Calculated properties

[PBEsol ΔSCF on r2SCAN+rVV10 geometries] hydroxylated monoclinic ZrO2 (-111) facet with 4.5 μ-OH groups per nm², surface Zr atom (bonded to 6 O, and to N of the adsorbate; 1.5 Å below the adsorbate-free surface's top heavy atom) beside the adsorbed product of the step O-Hf(NEtMe)3* + H2O → O-Hf(NEtMe)2(OH)* + HNEtMe (earlier: Hf(NEtMe)4 binds at O-H and loses NEtMe as HNEtMe), surface coverage 0.75 nm⁻² (remark: its lab check passed, but had no case like this; the product may have lower forms; less sure for a transition metal in a compound): Zr 3d5/2 core-level shift with respect to the substrate line = -0.07 eV